Calculated properties

crystal  space group  case  method  remark  result
AbbA BcA-stacked parallel CdBr₂-on-InSe heterobilayer  -  stacking listed bottom to top, anions in uppercase, layers strained to a common in-plane lattice constant  rev-vdW-DF2  not checked against measurements; sensitive to the choice of valence shells  interlayer spacing between the facing atomic planes 3.117 Å
MoCl₄ + CH₃Cl abstraction channel of the gas-phase MoCl₅ + CH₃ reaction  -  -  ωB97M-V//ωB97X-D3(BJ)  this method missed its lab check on activation energies  activation enthalpy at 298 K (from separated reactants, triplet path) -2.7 kJ/mol
rock salt-type AlN:B,Y (12.5% B, 12.5% Y, relative to all cations)  -  zero stress, one Al₃₆B₆Y₆N₄₈ special quasirandom structure (SQS)  r2SCAN+rVV10  -  effective coordination number of N 3.5; mean bond length of N 1.843 Å
AsGa  #216  Mg on Ga's site at the As core of the perfect 60° dislocation, Burgers vector 1/2⟨110⟩, line along ⟨110⟩, glide plane (111), core structure: glide set, with a 5/7 ring and a single period, one defect per 16.0 Å of line  r²SCAN  -  distance from Mg to its nearest atom (at the core, charge -1) 2.58 Å; Löwdin charge of Mg (at the core, charge -1) 1.41 e; distance of its best site from the core's centre (charge -1) 3.8 Å; excess Voronoi volume of its best site in the clean core (charge -1) 10.9 %